Simulation summary

alpha-Al2O3 (No. 167) | r2SCAN meta-GGA | mass density: 3.99 g/cm^3 | energy relative to the most stable decomposition products: -314 meV per atom | crystal binding energy relative to isolated atoms: 6.45 eV atom⁻¹; vs experiment: density = 3.98 g/cm³ (ceramic, sintered), cohesive energy = 6.342 eV per atom (hexagonal, 0 K)
RbLiBeF4 (No. 173) | r2SCAN+rVV10 | mass density: 2.99 g/cm^3 | energy relative to the most stable decomposition products: 1 meV per atom | crystal binding energy relative to isolated atoms: 4.77 eV atom⁻¹
CaBi2Sb2O9 (Fmm2) | r2SCAN meta-GGA | me*: 0.49 m_0
Pd2ZrTl (No. 225) | r2SCAN meta-GGA | net magnetic moment μ: 0.0 μB per atom
CsPt2Ge2 (I4/mmm) | r2SCAN+rVV10, from the Fermi surface | mean plasma energy ħω_p: 3.43 eV
SnGeSe2 (P4/mmm) | HSE06 with spin-orbit coupling | HSE06 band gap including spin–orbit coupling: 0.00 eV | E_inv (HSE06, negative for inverted bands): -1.19 eV | topologically nontrivial band gap calculated with HSE06: 0.00 eV
Li5Mg7Au4 (No. 215) | r2SCAN meta-GGA | mean atomic volume: 17 Å3/atom
Sc2ZrB4S (No. 187) | r2SCAN meta-GGA | formation enthalpy: -1.2 eV atom⁻¹